Computed values

## KScSe₂ in R3m, No. 160
HSE results
calculated band gap: 2.42 eV